Ga4SnS7 (Pmn21); DFT-r2SCAN; c-axis hole effective mass 1.8 m_e; m_h* along a 3.8 m_e; b-axis hole effective mass 20 m_e
tetragonal Ti2MnIr (No. 123); DFT-r2SCAN; per-atom electron population of the occupied Ti(3d) states 2.9; occupied Ti 3d band center relative to the Fermi level -2.50 eV; per-atom electron population of the occupied Mn(3d) states 6.0; occupied Mn 3d band center relative to the Fermi level -1.64 eV; per-atom electron population of the occupied Ir(5d) states 8.0; occupied Ir 5d band center relative to the Fermi level -3.89 eV
K2NaYBr6 (P21/c); r²SCAN+rVV10; energy separation between the two highest valence bands 0.00 eV
CsRuF5 (C2/c); DFT-r2SCAN; valence-band separation E_v1 − E_v2 within the VBM spin channel 0.00 eV
tetragonal ScZrSi (No. 129); DFT-r2SCAN; lightness (L*) 78; CIELAB a* -5; color parameter b* 0.00; chroma in the CIE L*a*b* colour space 5
orthorhombic Sr2InZrS5 (No. 36); r²SCAN shifted to the HSE06 gap; index of refraction for a-polarized light (589 nm) 1.47; refractive index n_b at 589 nm 2.45; index of refraction along c at a wavelength of 589 nm 2.81
NaBiMoReO8 (I-4); r²SCAN+U; energy above hull (E_hull) 75 meV/atom; volumetric mass density 6.63 g/cm^3; energy of formation including the spin-orbit interaction -1.819 eV per atom
monoclinic C13H18BrNO (No. 4); r²SCAN + SOC; spin-splitting energy ΔE (VB) 2 meV; spin-splitting energy ΔE (CB) 0.00 meV
hexagonal Dy5NiPb3 (No. 193); DFT-r2SCAN; average interband ε₂ between 800 and 2500 nm 28
orthorhombic Ta3Rh4In (No. 51); DFT-r2SCAN; Fermi-level density of states 0.63 per eV per atom
monoclinic AgCrO4 (No. 14); r²SCAN+rVV10 shifted to the HSE06 gap; zero-frequency electronic refractive index 2.83; ε_inf 8.02; long-wavelength refractive-index anisotropy 0.628; birefringence Δn at 589 nm 1.122; E_onset (direct absorption, α = 1/μm) 1.67 eV; calculated onset energy in excess of the band gap E_g 0.23 eV
orthorhombic La4CoO8 (No. 65); r²SCAN+U; per-atom electron population of the occupied La(5d) states 1.1; lanthanum 5d band centre (filled states only, valence band top at zero) -2.54 eV; per-atom electron population of the occupied La(4f) states 0.2; lanthanum 4f band centre (filled states only, valence band top at zero) -1.71 eV; per-atom electron population of the occupied Co(3d) states 6.9; cobalt 3d band centre (filled states only, valence band top at zero) -3.67 eV
Ti2Pd2Au2InAl (P-4m2); DFT-r2SCAN; product of resistivity and electron mean free path along the least favourable axis 18.8 ×10⁻¹⁶ Ω m²; spin polarization P of the electric current -9 %
orthorhombic Ga2TaSbO8 (No. 65); DFT-r2SCAN; electron effective mass 0.67 m_e
tetragonal ZnNi2F6 (No. 136); r²SCAN+U; band gap pressure coefficient 14.7 meV/GPa; calculated volume deformation potential of the band gap a_V -1.78 eV; calculated change in the smallest direct energy gap per unit volumetric strain -1.78 eV; logarithmic volume derivative of the magnetic moment 0.04; bulk modulus B 121 GPa
orthorhombic Ti6Mn5Si (No. 59); DFT-r2SCAN; volume 13.7 Å³/atom